ordered GaTe₀.₂₅Se₀.₇₅ in No. 186 / r²SCAN+rVV10 / density: 5.14 g/cm^3 / energy relative to competing phases: 25 meV/atom / cohesion energy: 3.42 eV/atom